Computed values

At the r2SCAN+U+rVV10 level, the (001) surface plane of CuCrO4 (copper chromate) (space group Imma, #74) shows an ionization energy of 8.40 eV.

At the r²SCAN level, Mo7TaGdCa7Sr8Ba8O48 (space group P1, #1) shows a shear modulus of 59 GPa and a Young's modulus of 153 GPa.

According to r²SCAN, a (331)-oriented BeIr2Fe surface (space group Fm-3m, #225) has a work function of 4.96 eV.

At the r2SCAN+rVV10 level, Cd2Sb3I (space group C2/c, #15) shows a formation energy of -0.22 eV/atom.

According to r²SCAN, Ti3Si2 (space group P63mc, #186) has a shear modulus of 99 GPa and a Young's modulus of 242 GPa.

At the PBEsol level, a dilute Sn solute in Cu24Al7Sn (space group Fm-3m) shows a heat of solution of the dopant of 0.43 eV, a heat of solution of the dopant at saturation of 0.46 eV, a change of volume by one atom of the dopant of 7.6 Å³ and a binding energy of the dopant with a vacancy of 0.08 eV.

According to RPBE, a (041)-oriented Rh5Ge3 surface (space group Pbam, #55) has an adsorption energy of C by RPBE of 1.98 eV.

According to r²SCAN, NbHgO3 (space group Pm-3m, #221) has a density of 8.81 g/cm³, an energy above competing phases of 280 meV/atom, a cohesive energy of 4.97 eV/atom and a states at Fermi level of 0.40 per eV per atom.